With DFT (PBEsol), we obtain for a neutral F vacancy in Cu2NF [P-4m2] (32-atom cell, from the pure elements) (remark: doubtful: it includes the strain energy of another functional's geometry) a ΔEf of 3.9 eV.
With DFT (r2SCAN), we obtain for a (110)-oriented germanium-IV surface (9.8 Å film, hydrogen-capped) an ionization potential of 4.4 eV.
Calculations on a (100)-oriented orthorhombic NbTi surface [Cmmm] (8.1 Å film) with rev-vdW-DF2 yield an electronic DOS in a window of about ±0.2 eV centered on the Fermi energy of 1.342 states/eV per atom.
With DFT (PBE), we obtain for tetragonal MnCoFe₃Ni₃ [P-4m2] a ρ of 8.272 g/cc, a nearest-neighbor distance averaged over all atoms of 2.486 angstrom, a lattice parameter a of 3.536 angstrom, a c lattice constant of 7.347 angstrom, an avg. distance from Ni to its 12 NNs of 2.520 angstrom and an avg. distance from Fe to its 12 NNs of 2.547 angstrom.
With revPBE+D3(BJ), we obtain for a (010)-oriented monoclinic GeSiO₄ surface [P2₁/c] (8.7 Å film) a calculated lowest direct bandgap of 3.059 eV.
With RPBE, we obtain for N substituting for O in O'3-NaNiO2 [C2/m] (5.56% N) an electronic DOS in a window of about ±0.4 eV centered on the Fermi energy of 0.286 states/eV per atom, a spin polarization near the Fermi level of 76.98 %, a net magnetic moment of the simulation cell (spin only) of 7.936 μ_B and a maximum spin magnetic moment on a single atom of 0.772 μ_B.
With PBEsol+D3(BJ), we obtain for an isolated sheet of hexagonal Hg₃AsSe₃SI [P6₃mc] (3 layers) (remark: doubtful) an ionization potential of 4.7 eV.
With DFT (PBE), we obtain for a (100)-oriented tetragonal Ag₂CuAl surface [I-4m2] (3.8 Å film) (remark: doubtful: it includes the strain energy of another functional's geometry) a surface energy of 1.0 J m-2.
With RPBE, we obtain for MgZnSe2 [P3m1] (under -0.8% of biaxial strain in the (0001) plane) a calculated max. energy gap near EF of 1.881 eV and a calculated energy gap between occupied and unoccupied states of 1.881 eV.
With DFT (r2SCAN), we obtain for Na8Se3S [Pm-3m] a hole eff. mass (directional harmonic avg.) of 0.921 m_0.
With optB88-vdW, we obtain for rhombohedral ZnSiS₃ [R3m] a V/N of 19 Å³ per atom.
Calculations on a (10-10)-oriented rhombohedral ScInN₂ surface [R-3m] (5.6 Å film) with DFT (PBEsol) yield a nearest-neighbor distance averaged over all atoms of 2.078 angstrom, a film thickness (nucleus to nucleus) of 4.428 angstrom and a min. internuclear distance of 1.990 angstrom.
With DFT (PBEsol), we obtain for the (001) surface of MgO [Fm-3m] (16.8 Å film) an ionization potential of 5.3 eV. Experimentally, MgO (Fm-3m) has an ionisation energy of 6.7 eV (MIES).
Calculations on the (010) surface of HfTiGe2 [Amm2] (7.6 Å film) with r2SCAN+rVV10 yield an electronic DOS in a window of about ±0.2 eV centered on the Fermi energy of 0.677 states/eV per atom.
With DFT (r2SCAN), we obtain for triclinic Cd₁₂S₁₀TeSe [P1] a V/N of 26 Å³ per atom.
Calculations on MnP-type platinum silicide with SCAN yield an electronic DOS in a window of about ±0.4 eV centered on the Fermi energy of 0.244 states/eV per atom.